DFT results

Calculations on the (110) surface of fluorite-type platinum dialuminide [Fm-3m, cubic] (6.3 Å film) with DFT-r2SCAN yield an average nearest-neighbor distance of 2.502 Å, a film thickness (nucleus to nucleus) of 4.007 Å and a minimum interatomic distance of 2.490 Å. With DFT-PBE, we obtain for the (110) surface of MgSnP2 [I-42d] (6.3 Å film) an average nearest-neighbor distance of 2.498 Å, a film thickness (nucleus to nucleus) of 4.746 Å and a minimum interatomic distance of 2.412 Å. Calculations on the (110) surface of CaHfIrZn [F-43m] (4.7 Å film) with DFT-PBEsol yield an average nearest-neighbor distance of 2.661 Å, a film thickness (nucleus to nucleus) of 3.574 Å and a minimum interatomic distance of 2.563 Å. Calculations on the (11-20) surface of ordered YSc0.5Al0.5N2 [R3m, rhombohedral] (4.9 Å film) with DFT-PBEsol yield an average nearest-neighbor distance of 2.101 Å, a film thickness (nucleus to nucleus) of 3.412 Å and a minimum interatomic distance of 1.869 Å.